First-principles data

Calculations on V_O+H+F near the interface of amorphous Al2O3 on amorphous InGaZn4O7 (0.2 Å into the amorphous Al2O3 from interface 1) with TASK (remark: one site in one model; a metastable level in HSE06; the same calculation in HSE06 missed its lab check) yield an E(+1/0) − EV, with EV of amorphous InGaZn4O7 of 0.08 eV. With HISS, we obtain for defect complex of an oxygen vacancy and an added nitrogen atom near the a-HfO2/a-InGaZn4O7 heterointerface (1.8 Å into the amorphous InGaZn4O7 from interface 1) (remark: one site in one model; a metastable level in HSE06; the glass itself may hold the carrier; the same calculation in HSE06 missed its lab check) an E(0/-1) − EV, with EV of amorphous InGaZn4O7 of 2.76 eV.